Y2Ga3Ge (#25) / DFT-r2SCAN / interband ε2 (0.5 eV) 11 / interband ε2 (0.75 eV) 5.5 / interband ε2 (1 eV) 7.5 / interband ε2 (1.25 eV) 13 / interband ε2 (1.5 eV) 22 / interband ε2 (2 eV) 31
Y5Rh4Ga (#123) / DFT-r2SCAN / interband ε2 (3 eV) 10 / interband ε2 (5 eV) 9.5
Er3Cu4Ge4 (Immm) / DFT-r2SCAN / interband ε2 (3 eV) 17 / interband ε2 (5 eV) 9.4
NbNi8RhAl2 (P4/mmm) / DFT-r2SCAN / interband ε2 (3 eV) 16 / interband ε2 (5 eV) 7.7